{"formula": "Sc2SiS", "sg": "No. 63", "case": "Si_i× center, 32-atom cell", "xc": "SOGGA", "electronic density of states near the Fermi level (within about 0.4 eV) [states/eV per atom]": 0.496}
{"formula": "TiAu4Zn3", "sg": "No. 123", "case": "Cd_Au center, 1 in 16", "xc": "r2SCAN", "electronic density of states near the Fermi level (within about 0.4 eV) [states/eV per atom]": 0.485}
{"formula": "Ta2CN", "sg": "No. 187", "xc": "OFR2", "electronic density of states near the Fermi level (within about 0.4 eV) [states/eV per atom]": 0.510}
{"formula": "Nb4Ru5Co", "sg": "No. 12", "xc": "PBEsol", "formation energy [eV/atom]": -0.20}